Pd2CuSn in P-6m2 by optB88-vdW → density of states within about 0.2 eV of the Fermi level 0.393 states/eV per atom, mean Fermi velocity 6.458 10⁵ m/s
B2 ZrRu, +1.2% (001) biaxial strain by r2SCAN → density of states within about 0.2 eV of the Fermi level 0.266 states/eV per atom, mean Fermi velocity 7.135 10⁵ m/s, energy relative to the unstrained cell 6.207 meV/atom, mean in-plane stress, positive in tension 4.772 GPa